When Fe6AlGe2 in P-62m is calculated with DFT (r2SCAN) (remark: doubtful), the minimum optical phonon frequency ω_min at the Γ point (imaginary modes negative) is -95.00 1/cm.

When Mg2CdZnS4 in P1 is calculated with r2SCAN0, the calculated band gap is 4.2 eV.

We ran PBEsol+SOC on LiUFe4Sb4 in Cmmm and found that its calculated band gap is 0.0 eV.

We ran HSE06+D3(BJ) on C24H16F4I2N2 in P-1 (uniaxial strain ε = +2.4% along [010]) (remark: doubtful) and found that its electron effective mass m* is 5.49 mₑ.